Compound; Symmetry; Case; Functional; Surface energy per unit area [J/m2]
zirconium titanium germanide ZrTiGe2; Amm2, #38; (010) surface, 5.8 Å film; GGA-PBE; 1.52